Within optB88-vdW//rev-vdW-DF2, the reaction N2O* → N2* + O* on Mo(110) precovered with 2.7 CH2CHCH2 per nm² (1.12 nm² cell) (remark: the same calculation in rev-vdW-DF2 missed its lab check on clean surfaces' barriers) is found to have an E_a,rev (from separately adsorbed products) of 3.04 eV and a transition-state energy referenced to the vapor-phase reactant of -3.24 eV.